crystal & space group & system & theory & principal ¹³C hyperfine value (smallest in size) [MHz] & principal ¹³C hyperfine value (middle in size) [MHz] & principal ¹³C hyperfine value (largest in size) [MHz] & core-polarization part of the isotropic ¹³C hyperfine coupling [MHz] \\
\hline
diamond (C) & - & substitutional Mg impurity next to a substitutional Be impurity (Mg(C)–Be(C)), charge 0, spin 1, about C3v symmetry, nucleus: C with 4 C at 1.49 to 1.55 Å, 1.49 Å from the atom with the most spin, mean of 3 alike & HSE06 & -6.87 & -8.80 & -9.31 & 0.66 \\
4H-SiC & P63mc & Be on C's site, 4H polytype, charge -1, spin 1/2, on the quasi-cubic site of C, about Cs symmetry, nucleus: C with 4 Si at 1.86 to 1.90 Å, 3.19 Å from the atom with the most spin, mean of 2 alike & HSE06 & 1.22 & 1.59 & 6.80 & -1.47 \\